First-principles data

crystal  space group  method  remark  calculated band gap [eV]  measured
KLuF4 (potassium lutetium tetrafluoride)  No. 11  DFT-HSE06  -  9.30  -
La5Mn2Si2H10  I4/mmm  DFT-r2SCAN  -  0.00  -
rubidium gold selenide (RbAuSe)  No. 51  DFT-HSE06  -  2.03  -
SbSe7I  No. 2  DFT-HSE06  -  1.37  -
SrHg2ZnO4  I222  HSEsol  -  1.98  -
sodium copper zinc telluride (Na2Cu2ZnTe3)  No. 186  DFT-r2SCAN  -  0.75  -
PdCl3  R-3  DFT-HSE06  -  1.64  -
lithium iridium silicide (Li2IrSi3)  No. 194  DFT-r2SCAN  -  0.00  Li2IrSi3 (phase not stated): band gap 0 eV (a metal, no gap)
thallium iron vanadium sulfide (Tl2FeVS4)  No. 93  DFT-HSE06  -  1.64  -
chromium titanium niobium oxide (CrTiNb2O8)  No. 44  r2SCAN+rVV10  -  0.11  -
samarium zirconium sulfide (Sm2ZrS5)  No. 62  GW (G0W0@r2SCAN)  4f levels left out  2.22  -
massicot (lead monoxide)  -  HSE06+D3  -  2.94  band gap 2.7 eV (orthorhombic, indirect)
thallium titanium fluoride (TlTiF4)  No. 15  DFT-HSE06  -  2.90  -
NaRuGe  I-42m  DFT-r2SCAN  -  0.00  -
Ba3Lu2Au2O5  I4/mmm  HSE06+D3  -  2.19  -
cesium thallium fluoride (CsTl4F5)  No. 166  DFT-HSE06  -  3.64  -
BrCl3O  No. 4  rev-vdW-DF2  -  1.10  -
rubidium promethium fluoride (RbPmF4)  No. 123  DFT-HSE06  4f levels left out  8.41  -
KBrO3 (potassium bromate)  No. 160  r2SCAN+rVV10  -  4.02  -
AgVP2Se6  C2  r2SCAN+rVV10  -  0.32  -
lithium rhodium zinc germanide (Li6Rh2ZnGe)  No. 38  DFT-PBE  -  0.00  -
lead copper oxide (PbCuO2)  No. 129  DFT-HSE06  -  0.52  -
cesium aluminum tin telluride (CsAlSn2Te6)  No. 1  HSEsol  -  1.66  -
MgB2Te2Cl2  No. 156  DFT-HSE06  -  2.18  -
Cs2HgCl4  Ama2  DFT-HSE06  -  4.44  -
BeInAsTe  No. 31  DFT-HSE06  -  1.96  -
SrB6O10  P1  DFT-r2SCAN  -  7.31  -
calcium tungsten molybdenum oxide (CaWMoO7)  No. 1  DFT-HSE06  -  3.58  -
intermetallic CsNaCa2Bi2  No. 164  DFT-r2SCAN  -  1.23  -
lautite (CuAsS)  No. 62  DFT-PBE  -  0.00  -
SrIn2AsP  No. 164  DFT-HSE06  -  0.64  -
lithium iron aluminum oxide (Li2FeAlO4)  No. 10  r2SCAN+U  -  2.03  -